SevenNet-l3i5 (machine-learned potential) predicts that Ge2 Mo1 Si4 W2 (space group #44) (remark: without LO-TO splitting) has a highest Γ-point phonon frequency of 430 cm-1. PBE gives Al1 In1 N6 Sc4 (space group #65) (remark: doubtful) an electron effective mass of 0.28 m_0. PBEsol predicts that Sn substituting for Ga (site 1 of 3) in Ga3Al3P2As4 (space group P3m1) (1 in 9) has a substitution energy of 1.4 eV. HSE06 gives SnSiC2 (space group P-4m2) a calculated band gap E_g of 1.9 eV. r2SCAN predicts that a 2D slab of Ge1 Se2 (space group #164) (layer number N = 1) has an electron affinity (EA) of 5.7 eV. PET-MAD-S 1.6 (machine-learned potential) predicts that the (11-20) surface plane of trigonal Ti2C (space group #166) (7.6 Å thick) has an E_surf of 3.2 J/m2. PBE gives the (001) surface of Cr3S4 (space group C2/m) (5.2 Å film) (remark: not the ground state; doubtful: it includes the strain energy of another functional's geometry) an E_surf of 1.3 J/m2. PBEsol predicts that GaAl3PSbAs2 (space group Pm) has a hole eff. mass (directional harmonic avg.) of 0.247 m_0, a G_VRH of 36.68 GPa, an E_VRH of 93.36 GPa, a highest Γ-point phonon frequency of the simulation cell of 417.4 cm-1, a formation energy referenced to the Pm phases of GaAl3PAs3 and GaAl3PSb3 of 23.45 meV atom⁻¹ and a Poisson's ratio (Hill) of 0.273. r2SCAN predicts that Na1 Sb1 Se1 Te1 (space group #10) has an electron effective mass of 0.18 m_0. WC gives the (10-10) surface plane of ordered Sc0.5In0.5N (space group #166) (3.7 Å thick) a calculated minimum direct energy gap of 0.513 eV. PBEsol predicts that the (11-20) surface of Si3CGe2 (space group P3m1) (7.3 Å film) has a work function of 4.7 eV. HSE06 predicts that the (11-20) surface plane of ferroelectric LiNbO3 (10.3 Å thick) has an electron affinity (EA) of 3.5 eV. Experiment gives LiNbO3 (R3c) an electron affinity of 1.5 eV. LDA gives Ti-site vanadium in Ni1 Si1 Ti1 (space group #129) (with 25% vanadium) a DOS within ~0.4 eV of E_F of 0.719 states/eV per atom. PBEsol predicts that Ba1 Bi1 Sr1 (space group #44) has a lattice parameter a of 5.131 angstrom, a b of 5.180 angstrom, a c of 18.39 angstrom, a volumetric mass density of 5.896 g/cc, an average nearest-neighbor distance of 3.478 angstrom and a shortest interatomic contact of 3.438 angstrom. revPBE gives the (110) surface plane of ordered Cs0.5Na0.5Au (space group #123) (11.1 Å thick) a work function of 2.8 eV. PBEsol gives a sheet of SnS2 an ionisation energy of 6.8 eV. HSE06 gives ordered Na0.5Li0.5AlSe2 (space group #20) a calculated widest gap in the density of states around E_F of 3.692 eV and a calculated energy gap between occupied and unoccupied states of 3.692 eV. r2SCAN gives the (010) surface plane of As1 Ga2 In1 P2 (space group #44) (12.0 Å thick) an ionisation energy of 5.3 eV. LDA predicts that S4 Ta1 W1 (space group #187) has a DOS within ~0.4 eV of E_F of 0.332 states/eV per atom. PBE predicts that NdMn6Ge6 (space group P6/mmm) has a volume per atom of 15 Å³ per atom. PBEsol gives Ga-site Si (Si_Ga) (site 1 of 5) in Ga5 In1 P1 Sb5 (space group #25) (with 20% silicon) a lattice parameter a of 4.258 angstrom, a b of 4.441 angstrom, a c of 17.47 angstrom, an average distance from the dopant site to its 4 nearest neighbors of 2.484 angstrom and a change in cell volume per atom of -1.552 %. PBE gives the (10-10) surface plane of N2 Ta1 Ti1 (space group #164) (10.2 Å thick) an E_surf of 1.8 J/m2. PBE gives the (11-20) surface of LaTiAl4 (space group P6/mmm) (4.5 Å film) (remark: doubtful) a DOS within ~0.2 eV of E_F of 0.745 states/eV per atom. AM05 gives ordered Hf0.5Ti0.5VO4 (space group #1) a net magnetic moment μ of 0.2 μB per atom.